First-principles data

* monoclinic SrLaCdNbO6 (012) (space group P21): r²SCAN surface energy σ 1.2 J/m²
* hexagonal Ni9Sn4Te8 (space group P63/mmc): LDA ΔH_f -0.3 eV/atom